compound; space group; system; method; remark; electron affinity [eV]; measured
Al5PAs4; Imm2; (100) surface, 4.0 Å film; DFT-PBEsol; -; 3.78; -
InGaSSe; R3m; sheet, 1 layer; PBE+D3(BJ); doubtful; 4.49; -
PbS; -; (001) film, about 12 Å thick, with Sn for the outermost Pb; rVV10; -; 3.69; -
Zn2SeS; Pmn21; (100) surface, 3.9 Å film; PBE+U; -; 3.13; -
Zn5MgO6(10-10); P31m; 14.8 Å thick layer; HSE06@PBE; -; 4.66; -
Ga4AsSb3(0 1 0); Cm; 6.4 Å thick layer; DFT-r2SCAN; -; 4.63; -
rock-salt AgBr(0 0 1); Fm-3m; 14.6 Å thick layer; DFT-PBE; -; 4.63; AgBr (Fm-3m): electron affinity = 3.5 eV (approximate value)
Ga8TeSe3S4; -; 2D sheet; vdW-DF; doubtful; 3.69; -
wurtzite SiC(10-10); -; 10.7 Å film with H-terminated surfaces; rev-vdW-DF2; -; 2.27; -
antifluorite Li2Te(1 1 1); -; 11.3 Å thick layer; DFT-PBEsol; -; 1.82; -
Sb2Te3; R-3m; 2D sheet, 3-layer; PBE+D3(BJ); -; 4.29; -
SnGeO4(0 0 1); P2/c; 7.6 Å thick layer; DFT-PBE; -; 6.49; -
rock-salt ScN(0 0 1); Fm-3m; 8.9 Å thick layer; DFT-PBE; -; 3.48; -
w-BN; P63mc; (11-20) surface, 10.2 Å film; DFT-r2SCAN; -; 2.34; BN (cubic, F-43m): electron affinity = -0.3 eV
TaAlO4(1 1 0); I41md; 9.2 Å thick layer; DFT-PBE; -; 4.87; -
YTlS2(11-20); R-3m; 5.9 Å thick layer; DFT-PBEsol; -; 3.38; -